Compound & Symmetry & System & Method & Remark & Result \\
\hline
Sn2GeSi & Cm & - & rSCAN & - & mean density of states in a window of roughly ±0.2 eV centred on EF 0.366 states/eV per atom \\
AlBN2 & Pmc2_1 & Si_B, 1-in-16 replacement & BLYP & doubtful: it includes the strain energy of another functional's geometry & energy of substitution 2.32 eV \\
platinum nickel silicide Pt4NiSi5 & P3m1 & Pd_Pt (site 2 of 4), 1-in-12 replacement & LAK & - & mean density of states in a window of roughly ±0.4 eV centred on EF 0.342 states/eV per atom \\
CdGePAs & R3m & - & PBEsol & - & a 4.070 Å; length of lattice vector c 20.18 Å; ρ 5.005 g/cm3; average distance from each atom to its closest neighbor 2.448 Å; minimum distance between any two atoms 2.376 Å \\
Hf3Rh3Si2Ge & P3 & Ga substituting for Si (next to 3 Hf and 6 Rh), 1 in 6 & LDA & doubtful: it includes the strain energy of another functional's geometry & energy of substitution 0.76 eV \\
2H-MoTe2 & P6_3/mmc & Te_Mo[0], 24 atoms/cell & rev-vdW-DF2 & - & theoretical gap between the highest occupied and lowest unoccupied levels 0.000 eV \\
L11 NiCu & - & - & PBE & - & mean density of states in a window of roughly ±0.2 eV centred on EF 0.886 states/eV per atom; avg. Fermi velocity vF 3.412 10⁵ m/s; degree of spin polarisation around EF -24.66 %; maximum atom-resolved spin moment 0.192 μB \\
AlB2-type HfB2 & P6/mmm & Al_B, +1.6% biaxial strain in the (0001) plane, 1/16 doping & PBEsol & - & mean density of states in a window of roughly ±0.4 eV centred on EF 0.090 states/eV per atom \\
Al2PAs & P3m1 & neutral As vacancy, 36-atom cell, from the pure elements & PBE & - & E_f 3.88 eV \\
Au-Cu-Sn compound AuCuSn2 & P-3m1 & (11-20) face, d_slab = 6.5 Å & PBEsol & - & electron work function 4.43 eV \\
InTaS2Se2 & Pm & sheet, N = 2 layers & LDA & doubtful & ionisation energy 5.86 eV \\
hafnium titanium oxide HfTi3O8 & Immm & - & r2SCAN & - & cell volume per atom 10.9 Å³/atom \\
Mn-Fe-Ni compound MnFeNi2 & P4/mmm & (110) face, d_slab = 5.6 Å & SevenNet-0 (machine-learned potential) & - & γ_surf 1.61 J m⁻² \\
WO3 & Pm-3m & neutral W vacancy, 32-atom cell, W-rich & LDA & - & E_f 19.60 eV \\
Ti3Co2NiSi3 & Amm2 & (110) surface, 3.5 Å film & PBEsol & - & electron work function 3.85 eV \\
scheelite-type BiAsO4 & - & V_O[0], 24-atom cell, chemical potentials of the pure elements & PBEsol & - & E_f 2.04 eV \\
GaN & P63mc & Cd substituting for Ga, under +4.5% of biaxial strain in the (0001) plane, 1 in 18 & PBE & doubtful: the moment doesn't fit the electron count, so bands are partly filled on this k-mesh & net spin magnetic moment per cell 0.781 μB; maximum atom-resolved spin moment 0.161 μB \\
Ge2SiN4 & I-42d & vanadium-for-Si substitution, 1-in-4 replacement & LDA & - & net spin magnetic moment per cell 1 μB; maximum atom-resolved spin moment 1.012 μB \\
zirconium carbide ZrC & - & (001) film, thickness ≈ 9 Å, Ti substituted for the outermost Zr & RPBE & - & theoretical bandgap energy 0.00 eV \\
Al4P3N & P-43m & - & PBEsol & - & ρ 2.568 g/cm3; average distance from each atom to its closest neighbor 2.121 Å; a 5.179 Å; mean interatomic distance between nitrogen and its 4 nearest neighbouring atoms 1.991 Å; mean interatomic distance between phosphorus and its 4 nearest neighbouring atoms 2.339 Å \\
Au-Ag compound AuAg3 & - & (111) film, thickness ≈ 10 Å, Cd substituted for the outermost Ag & PBE & - & electron work function 4.22 eV \\
Pt-Pb compound PtPb4 & Ccce & (001) face, d_slab = 10.0 Å & PBEsol & - & electron work function 4.01 eV \\
W2Mo & - & (001) film, about 14 Å thick, with Ta for the outermost W & PBEsol & - & mean density of states in a window of roughly ±0.2 eV centred on EF 0.925 states/eV per atom \\
lutetium aluminum oxide LuAlO3 & R3c & - & LDA & - & electron band mass 0.37 m_e \\
CdZnSSe & Pmm2 & Cl_S, 1-in-8 replacement & PBEsol & doubtful & energy of substitution 0.82 eV \\
Sb2SeTe2 & - & sheet & LDA & doubtful & electron affinity χ 4.73 eV \\
molybdenum cobalt silicide MoCoSi & F-43m & (110) face, d_slab = 9.8 Å & PBE & - & net magnetization 0.01 μB/atom \\
V-Fe compound VFe & - & (110) film, thickness ≈ 10 Å, Co substituted for the outermost V & PBE & doubtful & electron work function 4.70 eV \\
W2MoSi3Ge3 & C2 & - & PBE0 & - & theoretical bandgap energy 0.83 eV \\
In2Al3AsSb4 & R3m & - & PBE & - & minimum optical phonon frequency ω_min at the Γ point (imaginary modes negative) 26.95 cm^-1 \\
strontium copper cobalt nitride Sr4CuCoN4 & C2/m & (100) face, d_slab = 6.2 Å & PBEsol & doubtful: the gap is so narrow that the bands may be crossed or inverted & theoretical lowest direct band-gap energy E_dir 0.126 eV \\
hexagonal FeTe & P63/mmc & (11-20) surface, 8.0 Å film & MACE-MPA-0 (machine-learned potential) & - & γ_surf 0.59 J m⁻² \\